Within PBEsol on r2SCAN geometries, Rh on W's site in amorphous Ru46W28N26 (mean over sites) (remark: not checked against measurements; a learned potential made the glass; only 2 sites gave a value; sites were chosen for an easy hop of the host's atom) is found to have a migration barrier into a neighboring W vacancy of 0.98 eV.
Ru on W's site in amorphous W36Si14N50 (mean over sites) was studied in PBEsol on r2SCAN geometries (remark: not checked against measurements; a learned potential made the glass; other atoms move most in some hops; the glass settled further at some sites; sites were chosen for an easy hop of the host's atom), where its migration barrier into a neighboring W vacancy equals 1.15 eV.
Mg substituting for W in amorphous W2C (site-averaged) was studied in r²SCAN (remark: not checked against measurements; a learned potential made the glass; only 1 site gave a value; sites were chosen for an easy hop of the host's atom), where its migration barrier into a neighboring W vacancy equals 0.46 eV and its vacancy-hop activation energy relative to W self-diffusion (migration barrier difference minus binding energy) equals 0.02 eV.
Within PBEsol on r2SCAN geometries, Ru substituting for W in amorphous W39Si23N38 (site-averaged) (remark: not checked against measurements; a learned potential made the glass; sites were chosen for an easy hop of the host's atom) is found to have a migration barrier into a neighboring W vacancy of 1.18 eV.